DFT results

crystal & symmetry & method & ΔE_Cl* (HSE06+D4) [eV] \\
\hline
ZnAl(10$\bar{1}$4) surface & R$\bar{3}$m & the study of adsorption in HSE06+D4 (starting from r²SCAN's structures) & -1.36 \\